{"formula": "initially clean Ge(100)-p(2×2) (asymmetric dimers) with 1.6 HF/nm² added", "case": "recoil ejection of GeF from the surface, 6.676 eV of recoil energy imparted along the outward normal to the entire GeF moiety, attached via 3 Ge–Ge bonds with its Ge lying 1.68 Å beneath the topmost atom, 1.28 nm² simulation cell, 0 K, single run", "xc": "r2SCAN molecular dynamics", "height gain of the GeF after 145.3 fs [Å]": 3.52, "height gain of the GeF after 179.8 fs [Å]": 4.01, "height gain of the GeF after 220.3 fs [Å]": 4.52}